[GGA-PBEsol] Ge3SiO8 [Immm]: theoretical band gap = 1.74 eV
[r²SCAN] SnSi3C4 [Amm2], +4.5% uniaxial strain along [001]: volume per atom = 12.0 Å³/atom